First-principles data

| compound | system | method | remark | fragmentation energy at 0 K [eV] |
|---|---|---|---|---|
| gas-phase dissociation SnF4(PH3)⁺ (in loosely held pieces) → SnF4 + PH3⁺ | - | ωB97M-V//ωB97X-D3(BJ) | not checked against measurements | 0.41 |
| gas-phase dissociation SiMe2(CF3)⁺ → SiMe(CF3)⁺ + CH3 | - | ωB97M-V//ωB97X-D3(BJ) | not checked against measurements | 4.36 |
| gas-phase dissociation Rh(C5Me5)(CO)⁺ → Rh(CO) + C5Me5⁺ | - | ωB97M-V//ωB97X-D3(BJ) | not checked against measurements | 3.68 |
| OsBr⁺ → Os⁺ + Br in the gas phase | - | ωB97M-V//ωB97X-D3(BJ) | not checked against measurements; includes a large, rough spin-orbit shift | 2.96 |
| the gas-phase dissociation Ir(EtCp)(CO)⁻ → Ir(CO) + EtCp⁻ | - | ωB97M-V//ωB97X-D3(BJ) | not checked against measurements | 3.06 |
| gas-phase dissociation InMe2(NEt2)⁻ → InMe(NEt2)⁻ + CH3 | - | ωB97M-V//ωB97X-D3(BJ) | not checked against measurements | 1.46 |
| gas-phase dissociation iPrOH⁺ → iPr + OH⁺ | parent molecule: isopropanol | ωB97M-V//ωB97X-D3(BJ) | not checked against measurements | 7.14 |
| I loss from ScCl2I⁺ to give ScCl2⁺ in the gas phase | - | ωB97M-V//ωB97X-D3(BJ) | not checked against measurements | 1.04 |